DFT results

Crystal & System & Theory & Remark & Binding energy Eb of the molybdenum 3d5/2 level with respect to the Fermi energy after calibration to one experimental line [eV] & XPS chemical shift of Mo 3d5/2 from the substrate component [eV] \\
\hline
clean Mo(110) surface & surface Mo atom (bonded to H and 10 Mo, and to Si of the adsorbate; level with the adsorbate-free surface's top heavy atom) beside reacted Si(nPr)(OMe)3 (split into C5H13O2Si (on Mo) and CH3O (on Mo)), at a coverage of 0.65/nm² & PBEsol ΔSCF on r2SCAN+rVV10 geometries & its lab check passed, but had no case like this; other products may be lower & 227.63 & -0.27 \\